## tetragonal Ti2Ag2CoCuAl2 in P-4m2
HSE06 results
DOS within ~0.2 eV of EF: 0.344 states/eV per atom
spin polarization near EF: -27.77 %

## NiAuIn4 in P4/mmm
r2SCAN results
DOS within ~0.2 eV of EF: 0.346 states/eV per atom

## W2MoCo3 in Pmm2
AM05 results
DOS within ~0.2 eV of EF: 1.167 states/eV per atom

## orthorhombic LaY4 in Cmmm
HSE06 results
DOS within ~0.2 eV of EF: 1.189 states/eV per atom
GH: 23.52 GPa
E_Hill: 57.67 GPa
relative energy E_rel (reference: R-3m structure): -28.10 meV per atom
Poisson's ratio (Voigt–Reuss–Hill average): 0.226
longitudinal wave speed cL in a polycrystal: 3.745 km/s

## tetragonal TiFe2Al in P4/mmm, -1.5% biaxial strain in the (100) plane
r2SCAN results
DOS within ~0.2 eV of EF: 0.798 states/eV per atom
mean carrier speed at the Fermi energy: 2.151 10⁵ m/s
spin polarization near EF: -76.65 %
largest on-site spin moment: 0.590 μB
strain energy per atom: 4.904 meV per atom
average of the two in-plane principal stresses (tension taken as positive): -4.943 GPa

## tetragonal CaZr4N5 in I4/m
HSE06 results
DOS within ~0.2 eV of EF: 0.215 states/eV per atom

## TaPt6Sn in P4/mmm
PBEsol results
DOS within ~0.2 eV of EF: 0.534 states/eV per atom
GH: 77.91 GPa
E_Hill: 211.4 GPa
single-crystal elastic constant C11: 355.9 GPa
single-crystal elastic constant C12: 200.7 GPa
single-crystal elastic constant C13: 193.0 GPa

## tetragonal CoZn6Pd in P4/mmm, at 15 GPa
r2SCAN results
DOS within ~0.2 eV of EF: 0.439 states/eV per atom

## monoclinic La4GeAsTe2 in P2/m
HSE06 results
DOS within ~0.2 eV of EF: 0.286 states/eV per atom

## trigonal Pt2NiAuAl6 in P3m1
r²SCAN+rVV10 results
DOS within ~0.2 eV of EF: 0.183 states/eV per atom

## rhombohedral PbZrPI in R3m
HSE06 results
DOS within ~0.2 eV of EF: 0.319 states/eV per atom
mean carrier speed at the Fermi energy: 4.191 10⁵ m/s

## cubic Ti3Si in Fm-3m
r2SCAN results
DOS within ~0.2 eV of EF: 0.518 states/eV per atom
mean carrier speed at the Fermi energy: 2.904 10⁵ m/s
spin polarization near EF: -25.20 %
largest on-site spin moment: 1.297 μB

## tetragonal BaNiPdP4 in I-4m2
HSEsol results
DOS within ~0.2 eV of EF: 0.244 states/eV per atom

## Al5MoRh4 in P4/mmm
r²SCAN+SOC results
DOS within ~0.2 eV of EF: 0.390 states/eV per atom
largest on-site spin moment: 0.662 μB
maximum magnitude of the site-projected orbital moment: 0.012 μB

## rhombohedral Ni3Te4 in R-3m, on the lattice of Ni3Se4
vdW-DF2 results
DOS within ~0.2 eV of EF: 0.525 states/eV per atom

## orthorhombic MoP2 in Cmc21, at 12 GPa
HISS results
DOS within ~0.2 eV of EF: 0.104 states/eV per atom

## hexagonal Ti6Ge2Pt in P-62m
r²SCAN-L results
DOS within ~0.2 eV of EF: 0.960 states/eV per atom

## tetragonal YSc2InP in P4/mmm
mBEEF results
DOS within ~0.2 eV of EF: 0.456 states/eV per atom

## tetragonal CaIr2In2 in I4/mmm, started as Fmmm
r2SCAN results
DOS within ~0.2 eV of EF: 0.408 states/eV per atom

## trigonal LaTaSbO6 in P312
LDA results
DOS within ~0.2 eV of EF: 0.460 states/eV per atom

## trigonal Nb2C in P-3m1
TPSS results
DOS within ~0.2 eV of EF: 0.420 states/eV per atom

## rhombohedral Y2PtPd3 in R-3m
PBEsol results
DOS within ~0.2 eV of EF: 0.513 states/eV per atom
GH: 58.21 GPa
E_Hill: 154.6 GPa
single-crystal elastic constant C11: 233.2 GPa
single-crystal elastic constant C12: 113.8 GPa
single-crystal elastic constant C13: 98.89 GPa

## CaRh2O6 in P-31m
TM results
remark: doubtful: the average over energy may be far from the value at the Fermi level itself, and can even change the other way
DOS within ~0.2 eV of EF: 0.524 states/eV per atom

## cubic Sc4GeTe3 in Pm-3m, +2% biaxial strain in the (001) plane
MS-B86bl results
DOS within ~0.2 eV of EF: 0.463 states/eV per atom
strain energy per atom: 7.803 meV per atom
average of the two in-plane principal stresses (tension taken as positive): 2.900 GPa